According to PET-OMat-S (machine-learned potential), YRhC [P4$_{2}$/mmc] has a K$_{0}$ of 134 GPa.
At the SevenNet-l3i5 (machine-learned potential) level, PtRhCo$_{8}$ [P4/m] (under biaxial strain of +1% in the (001) plane) shows an elastic strain energy of 0.844 meV/atom and a half-trace of the in-plane stress tensor (compression negative) of 1.101 GPa.
At the PBEsol level, Ga2Al2As3Sb [R3m] (on the lattice of Ga2Al2P3Sb) shows a K$_{0}$ of 93 GPa.
According to PBEsol, ScAl2SiNO [R-3m] has a density of states within about 0.4 eV of the Fermi energy of 0.476 states/eV per atom.
At the PBEsol level, Pd$_{2}$Co$_{3}$Ni$_{2}$ [R3m] (under biaxial strain of -1% in the (11$\bar{2}$0) plane) shows a magnetic moment of 1.04 μB/atom.
At the LDA level, NiAg$_{7}$ [Fm$\bar{3}$m] shows a density of states within about 0.4 eV of the Fermi energy of 0.384 states/eV per atom.
At the MEAM (force field) level, NiCu6 [C2/m] (-1.5% uniaxial strain along [010]) shows an elastic strain energy of 1.403 meV/atom and an applied uniaxial stress (σ > 0 for tension) of -2.662 GPa.
According to r2SCAN, Cd$_{3}$SnPbSe$_{5}$ [R3m] has a volumetric mass density of 7.004 g/cm3, an average nearest-neighbor distance ⟨d$_{NN}$⟩ of 2.893 Å, an a of 4.144 Å, a length of lattice vector c of 50.60 Å and a mean distance d$_{avg}$ of the 6 nearest atoms from the Pb site of 3.058 Å.